Calculated properties

| compound | space group | system | observed | functional | result |
|---|---|---|---|---|---|
| monoclinic Sc2AlN3 (scandium aluminum nitride) | C2/m | sheared by +2.25% between the [010] and [100] axes | - | GGA-PBEsol | lowest optical phonon at the zone centre (negative if imaginary) 140.7 cm⁻¹ |
| tetragonal Ir2Al3 intermetallic | I4/mmm | - | - | LDA | density of states within about 0.2 eV of the Fermi level 0.554 states/eV per atom |
| monoclinic BaAs3 (barium arsenide) | C2/m | +0.8% (001) biaxial strain | - | GGA-PBEsol | lowest optical phonon at the zone centre (negative if imaginary) 44.49 cm⁻¹ |
| hexagonal Ta4Ti3 intermetallic | P6/mmm | - | - | GGA-PBEsol | volume 17.0 Å³ per atom |
| Na3TaSeS3 | Cm | - | - | r²SCAN | mean distance from S to its nearest neighbour 2.275 Å; mean distance from Se to its nearest neighbour 2.405 Å |
| rhombohedral AlGa5N6 (aluminum gallium nitride) | R3 | - | - | GGA-PBEsol | mean electron mass 0.20 electron masses |
| cubic TiTaMnNi intermetallic | F-43m | - | - | MACE-MPA-0 (machine-learned potential) | volume 13.8 Å³ per atom |
| orthorhombic HgSe (mercury selenide) | Pnma | - | HgSe (F-43m): band gap 0.0 eV (zero-gap material) | HSE06+D3(BJ) | calculated band gap 0.84 eV |